Calculated properties

Crystal	Symmetry	Case	Method	Result	experimental value
Cd4HgTe5	Cm	Mg substituting for Cd (site 4 of 4), 1 in 12	GGA-PBE	lattice constant a 8.110 angstrom; lattice constant b 4.682 angstrom; cell length c 19.27 angstrom; average bond length at the dopant site (4 nearest neighbors) 2.824 angstrom; atomic volume change ΔΩ/Ω_0 -0.333 %	-
malayaite (CaSnSiO5)	-	Ge substituting for Sn, substitution level 1/4	GGA-PBE	lattice constant a 6.749 angstrom; lattice constant b 8.929 angstrom; cell length c 7.163 angstrom; average bond length at the dopant site (6 nearest neighbors) 1.945 angstrom; atomic volume change ΔΩ/Ω_0 -2.995 %	-
scheelite-type NaReO4	-	N substituting for O, 12.5% N doping	SCAN	total spin moment per cell 1 μ_B; largest local spin magnetic moment μ_spin 0.534 μ_B	-
rutile-type SiO2	-	(110) surface, 8.9 Å thick film	GGA-PBE	ionization potential 7.59 eV	SiO2 (amorphous): ionisation energy 9.4 eV